Task: estimate the r²SCAN+rVV10 result for C5H11NO2S (P2_1, monoclinic).
Answer: calculated Eg (direct) 4.53 eV